According to HSE, BaAl2GeS6 [P1] has a magnetic moment of 0.0 μB/atom.
According to HSE, C2H6SeSCl2 [Cm, no. 8] has a calculated least direct gap of 2.96 eV.
According to r2SCAN+U, LiVF5 [C2/c, no. 15] has a volume of 12 Å³/atom.
When Zr(SeO3)2 (phase not stated) is measured, the formation enthalpy is -1609.5 kJ/mol, or -1.8535 eV/atom (298.15 K, HF solution calorimetry). At the r²SCAN level, zirconium selenite [P21/c, no. 14] shows a formation energy of -1.8 eV/atom.
At the G₀W₀@r2SCAN level, Rb7NbAs4 [Pmn21, no. 31] shows a calculated excess of the least direct gap over the band gap by G0W0, before the exciton of 0.09 eV.
At the HSE level, PbMg2F6 [P4/mmm] shows a calculated band gap of 6.7 eV.
At the r²SCAN level, Ti5CuSb2 [I4/mcm, no. 140] shows a shear modulus of 62 GPa and a Young's modulus of 158 GPa.
At the r2SCAN+rVV10 level, Sb2TeBr [R-3m, no. 166] shows a bulk modulus of 24 GPa.
At the r2SCAN+rVV10 level, α-AgSbS2 [C2/c] shows a magnetic moment of 0.0 μB/atom.
At the r2SCAN+U level, a (110)-oriented surface of spiroffite (Mn2Te3O8) shows a surface energy of 0.4 J/m2.
According to r²SCAN, CaNi3Zn2 [Cmmm, no. 65] has a density of 6.61 g/cm³, an energy above competing phases of -16 meV/atom, a cohesive energy of 3.42 eV/atom and a states at Fermi level of 0.41 per eV per atom.
According to optB86b-vdW, InAsTe3 [P21/m] has a density of 6.37 g/cm³, an energy above competing phases of 12 meV/atom and a states at Fermi level of 0.11 per eV per atom.